Calculated properties

Task: estimate the r²SCAN+rVV10 result for mercury protactinium bromide (Hg2PaBr4) (space group C2/m, #12).
Answer: atomic volume 35.1 Å³/atom

Task: estimate the DFT-r2SCAN result for the Hf-Zn-In compound Hf5ZnIn4 (space group P4/mmm, #123).
Answer: atomic volume 20.6 Å³/atom